Simulation summary

1. CuAu-I ordered In0.5Ga0.5As in P-4m2, Re replacing Ga, In and Ga in alternate (001) planes (the real alloy is mostly random), charge 0, atom: As with 1 Re at 2.40 Å, 1 Ga at 2.51 Å and 2 In at 2.65 Å, 2.4 Å from the defect: r²SCAN net Bader charge on As in the ground state -0.58 e, change in As Bader charge relative to the perfect crystal 0.11 e